Relaxed structures from a DFT study of the gas-phase protolysis ScBrF2 + HF → ScF3 + HBr

They can include metastable forms and fragments. Learned potentials proposed many of the starting structures.

The reactants' complex (1 Br, 3 F, 1 H and 1 Sc atoms, singlet), relaxed in ωB97X-D3(BJ):
6
pbc="F F F"
Sc 0.543 0.014 0.442
Br -1.624 -1.294 0.542
F 0.749 1.452 1.55
F 2.086 -0.869 0.021
F -0.504 0.637 -1.393
H -1.251 0.058 -1.162
